Computed values

Within HSE06, the (102) surface of NdBi2O4Cl (P4/mmm) (ending in O over O and Bi, from the bulk band edges) (remark: 4f levels left out) is found to have an ionization potential of 6.42 eV.
Within r2SCAN, a neutral P vacancy in TlCuPO4 (C2/c) (P-rich) is found to have a unrelaxed formation energy of 15.52 eV and a change of net moment of 1 μB.
Within r2SCAN, a (111) slab of cubic Mn3GeC (Pm-3m) (top layer a half-occupied layer of C, then Mn3Ge) is found to have a tensile surface stress averaged over directions of 1.5 N/m.
A (011) slab of MnP-type CoP (top layer P, then Co) was studied in r2SCAN, where its surface energy equals 1.13 J/m2.
Within r²SCAN+rVV10, monoclinic TiPtF6 (C2/m) is found to have an exfoliation energy of 17.0 meV/Å², an exfoliation energy of 55 meV/atom, a layer ionisation energy of 7.96 eV and a layer electron affinity of 5.97 eV.
Sn on the Ca site in ilmenite-type SnCaO3 was studied in DD-RSH-CAM (remark: further charges may be stable), where its transition level above valence band (+2/0) equals 4.43 eV and its transition level below conduction band (+2/0) equals 1.89 eV.
An Al-for-Ge substitution in monoclinic Ba2GeO4 (P21/c) was studied in r²SCAN with HSE06 band edges (remark: further charges may be stable), where its transition level above valence band (0/-1) equals 1.40 eV and its transition level below conduction band (0/-1) equals 4.43 eV.
The S vacancy in orthorhombic CoSbS3 (Pnma) (direct coordinates 0.28 0.25 0.21, Wyckoff symbol 4c) was studied in r²SCAN with HSE06 band edges (remark: further charges may be stable), where its zero phonon line (hole capture at charge -1) equals 0.78 eV, its relaxation energy (hole capture at charge -1) equals 0.16 eV, its mean phonon energy (hole capture at charge -1) equals 29 meV, its lower bound on the Huang Rhys factor (hole capture at charge -1) equals 5.5, its classical barrier to nonradiative capture (hole capture at charge -1) equals 0.62 eV and its emission peak if radiative (hole capture at charge -1) equals 0.63 eV.
A (20-1) slab of monoclinic Sn3Zn3Cu6Se4S8 (Cm) (top layer Cu2SeS (out of Cu6Se4S2), then Zn3Sn3S6, from the bulk band edges) was studied in r2SCAN, where its electron affinity equals 5.10 eV.
Within r²SCAN with HSE06 band edges, an interstitial Li atom in hexagonal In3PO4 (P63) is found to have a transition level above valence band (+1/0) of 1.17 eV and a transition level below conduction band (+1/0) of 0.02 eV.
Within r²SCAN with HSE06 band edges, the Si vacancy in triclinic Y2SrSi3O10 (P-1) (2i site, fractional coordinates 0.17, 0.23, 0.04, growth regime where this defect forms most readily) (remark: further charges may be stable) is found to have a formation energy with Fermi level at valence band top (charge +4) of 3.13 eV, a formation energy with Fermi level at valence band top (charge +3) of 2.13 eV, a formation energy with Fermi level at valence band top (charge +2) of 2.65 eV, a formation energy with Fermi level at valence band top (charge +1) of 3.22 eV, a formation energy with Fermi level at valence band top (charge 0) of 5.17 eV and a formation energy with Fermi level at valence band top (charge -1) of 7.87 eV.
The Ag vacancy in orthorhombic Ag3PSe4 (Pmn21) (Wyckoff position 4b at (0.2, 0.28, 0.38), most favourable chemical potential limit for the defect) was studied in r²SCAN with HSE06 band edges, where its formation energy with Fermi level in mid gap equals 0.03 eV.